Calculated properties

Calculations on a full inhibitor layer of butylsilane (bound by SiH3(nBu) + H* → SiC4H11* + H2) on amorphous HfO2 with 6.7 OH per nm² (1.19 nm² cell, 4.2 molecules per nm²) with r2SCAN+rVV10 (remark: one patch of a glass that a learned potential made; this layer may not form) yield a mean silicon-oxygen bond length to the surface of 1.65 angstrom, a mean qB of the largest adsorbed fragment of each molecule of 0.83 e and a change in the cell's dipole moment from the uninhibited surface (positive if its positive end points outward) of -0.13 e Å. Calculations on a full inhibitor layer of trimethoxy(propyl)silane (bound by Si(nPr)(OMe)3 + H* → SiC5H13O2* + CH4O) on wurtzite CoO(0001) with 5.7 bridging OH per nm² (a model of cobalt's native oxide) (1.40 nm² cell, 2.8 molecules per nm²) with r2SCAN+rVV10 yield a mean silicon-oxygen bond length to the surface of 1.58 angstrom, a mean oxygen-cobalt bond length to the surface of 2.07 angstrom, a mean qB of the largest adsorbed fragment of each molecule of 0.82 e and a change in the cell's dipole moment from the uninhibited surface (positive if its positive end points outward) of 0.56 e Å. With r2SCAN+rVV10, we obtain for a full inhibitor layer of trimethoxy(phenyl)silane (bound by SiPh(OMe)3 + H* → SiC8H11O2* + CH4O) on non-crystalline Al₂O₃ with 7.2 surface OH groups per square nanometer (1.11 nm² periodic slab, molecular surface concentration 1.8 nm⁻²) (remark: one patch of a glass that a learned potential made; sensitive to the site; the full layer is bonded otherwise than a lone molecule; the slab has a lower form) a mean silicon-oxygen bond length to the surface of 1.59 angstrom, a mean qB of the largest adsorbed fragment of each molecule of 0.83 e and a change in the cell's dipole moment from the uninhibited surface (positive if its positive end points outward) of -0.03 e Å.